an O vacancy holding two H in amorphous In-Ga-Zn oxide (In:Ga:Zn = 1:3:6), Fermi level at the conduction band minimum, against ½O2 and ½H2 by HSE06 (remark: a learned potential made the glass; not checked against measurements) → standard deviation over sites of the formation energy (charge +2) 0.19 eV, standard deviation over sites of the formation energy (charge 0) 0.38 eV
MoN (Pnma), H trapped at a vacancy of N by r2SCAN (remark: not checked against measurements) → log10 of the vacancies per host atom needed to trap half of the H (100 °C) -31.3, log10 of the vacancies per host atom needed to trap half of the H (400 °C) -17.5, log10 of the vacancies per host atom needed to trap half of the H (800 °C) -11.2
bare Ta(110) substrate, ordered monolayer of the carboxylic acid C19H38O2 (R-COOH → RCOO* + ½ H2, R = octadecyl), coverage 4.35 molecules nm⁻², 1 per surface cell by optB88-vdW on rev-vdW-DF2 geometries (remark: not checked against measurements; a carboxylate has bent over, and binds through its carbon too) → reaction energy per molecule (from the uncoated surface and the gas, negative if favourable) -5.34 eV
clean Cu(111) compared with amorphous SiO2 with an OH density of 4.1 nm⁻², initial uptake of (diisopropylamino)silane after the inhibitor aniline (100 Pa; a layer with a one-molecule gap in each cell wherever it stays), 10 Pa precursor partial pressure by transition-state theory on r²SCAN+rVV10 (no better than guessing on published processes) (remark: this method missed its lab check on sticking probabilities; first steps on ideal surfaces, not a film's selectivity; one patch of a glass that a learned potential made; the reference surface relaxed to a lower form; the slab has a lower form; this approach missed its lab check on selectivity; uptake on Cu(111) is rough) → log10 of the uptake rate on Cu(111) over that on SiO2 (150 °C) -21.4, log10 of the uptake rate on Cu(111) over that on SiO2 (250 °C) -18.0, log10 of the uptake rate on Cu(111) over that on SiO2 (350 °C) 1.2